Mn4InCo7Si4 in Fd-3m, far pair
functional: r2SCAN+rVV10
remark: doubtful
pair association energy (negative favors association): 0.054 eV

tetragonal Mg5Pt20Zn13Sn2 in I4, close pair
functional: GGA-PBEsol
remark: doubtful
pair association energy (negative favors association): 0.273 eV